First-principles data

HSE06-D3(BJ)//r2SCAN+rVV10 gives the etch step (*O)3Sn(OH) + HF(g) + H2O(g) → (*O)3SnF + H2O(g) + H2O(g) (HF replacing OH, with H2O as the proton's relay; Sn in place of the reacting Si atom) on α-cristobalite SiO2(101) with 4.9 single silanols per nm² (1.63 nm² cell) (remark: not checked against measurements; a lower adsorbed state, with the proton already passed, may exist) a coadsorption energy E_coads of both reactant molecules (negative = bound) of -1.51 eV.
r2SCAN+rVV10 predicts that the etch step (*Si)2(*SiH)Si(NH2) + HF(g) + H2O(g) → (*Si)2(*SiH)SiF + H2O(g) + NH3(g) (HF replacing NH2, with H2O as the proton's relay) on Si(100)-(2×1), with one NH2 and one H on each dimer, and every NH2 on the same side of the row (1.18 nm² cell) (remark: not checked against measurements) has a coadsorption energy E_coads of both reactant molecules (negative = bound) of -1.44 eV, a ΣE(isolated products) − ΣE(isolated reactants) of -0.84 eV, a ΔE_rxn from isolated reactants to adsorbed products (before desorption) of -1.60 eV and a total desorption energy of the two gaseous products of 0.76 eV.